Formula; Symmetry; Theory; Magnetic moment [μB per atom]
CuHgZnScTe₄; I4̄, No. 82; r²SCAN; 0.0